Task: estimate the DFT (LDA) result for Sc₅Pt₄Sn (P4/mmm) (remark: doubtful: it includes the strain energy of another functional's geometry).
Answer: formation energy per atom -1.1 eV per atom

Task: estimate the DFT-PBEsol result for YBiV₂O₈ (I4̄m2).
Answer: incompressibility 129 GPa

Q: What does DFT-PBEsol give for Fe₅Ni (C2/m) (remark: not the ground state)?
A: The incompressibility is 265 GPa.

Task: estimate the DFT-r2SCAN result for the point defect O_Cl (4-fold site) in KCdCl₃ (Imma) (on 1 of 18 sublattice sites).
Answer: calculated largest eigenvalue gap in the neighborhood of the Fermi level 1.668 eV and calculated energy gap between occupied and unoccupied states 1.668 eV

Task: estimate the MACE-MPA-0 (machine-learned potential) result for YNi₄Sn₆ (I4̄2m).
Answer: cell volume per atom 20 Å³/atom

Q: What does DFT-HSE06 give for the (100) facet of W₆Mo (I4/mmm) (6.3 Å thick) (remark: doubtful: it includes the strain energy of another functional's geometry)?
A: The surface energy per unit area is 4.4 J/m².

Task: estimate the SCAN0 result for the point defect Se_Si in α-cristobalite SiO₂ (on 1 of 8 sublattice sites).
Answer: calculated largest eigenvalue gap in the neighborhood of the Fermi level 6.349 eV and calculated energy gap between occupied and unoccupied states 6.349 eV
Experimentally, undoped SiO2 (amorphous, fused silica) has a band gap of 9.0 eV (298 K).

Task: estimate the r2SCAN+SOC result for the (112̄0) facet of CuGePSe (R3m) (9.6 Å thick) (remark: doubtful: it includes the strain energy of another functional's geometry).
Answer: surface energy per unit area 0.6 J/m²

Task: estimate the HISS result for the (010) surface of Hf3Ti2TaN6 (C2/m) (9.3 Å film).
Answer: calculated energy band gap 0.0 eV

Task: estimate the r2SCAN+D3(BJ)-ATM result for the point defect Va_Pt⁰ (site 1 of 4) in V₂Pt₉Zn (P4/mmm) (supercell size: 48 atoms).
Answer: density of states within about 0.4 eV of the Fermi energy 0.772 states/eV per atom, spin polarization near the Fermi level 37.65 %, total magnetic moment per cell 7.292 μ_B and highest spin moment of any atom 1.347 μ_B

Q: What does DFT (LDA) give for the (110) facet of Ir₂CoGe₄ (C2/m) (9.8 Å thick) (remark: doubtful: it includes the strain energy of another functional's geometry)?
A: The surface energy per unit area is 1.8 J/m².

Task: estimate the DFT-HSE06 result for the (110) facet of Y₅Bi₄Se (I4/m) (6.9 Å thick) (remark: doubtful: it includes the strain energy of another functional's geometry).
Answer: surface energy per unit area 0.8 J/m²